Calculated properties

r2SCAN run on a-InGaZnO4 (low density, 5.53 g/cc), O atom (bonded to 2 In, 1 Ga and 1 Zn; 3.45 Å from the defect) at an O vacancy (charge +2; the missing O was bonded to 1 In, 2 Ga and 1 Zn; nearest metals Ga at 2.1 Å, Ga at 2.2 Å, In at 2.5 Å, Zn at 2.8 Å and Ga at 3.7 Å) (remark: such values missed their lab check; a learned potential made the glass) finished: ¹⁷O quadrupole coupling constant (C_Q) = 4.60 MHz, η (EFG) = 0.73